With binary-encounter-Bethe (BEB) theory on G0W0 levels//ωB97X-D3(BJ), we obtain for gaseous AsHBr (name: bromohydridoarsenic) (remark: not checked against measurements) a total cross section for ionization by electron impact at 70 eV of 8.94 Å², a total cross section for ionization by electron impact at 100 eV of 8.20 Å², a total cross section for ionization by electron impact at 200 eV of 5.98 Å², a total cross section for ionization by electron impact at 500 eV of 3.28 Å² and a total cross section for ionization by electron impact at 1000 eV of 1.93 Å².